Calculated properties

Within MACE-MPA-0 (machine-learned potential), Sn₃GeO₈ (Cmmm, orthorhombic) is found to have an energy relative to the Immm order of -4.345 meV/atom.
Within GGA-PBEsol, Sn₃S₂Se (C2/m, monoclinic) (ordered variant in C2/m) is found to have an energy relative to the Immm order of -2.083 meV/atom.
Hf3SiO8 (Cmmm) (Pmmn order) was studied in SevenNet-0 (machine-learned potential), where its energy relative to the Immm order equals -6.390 meV/atom.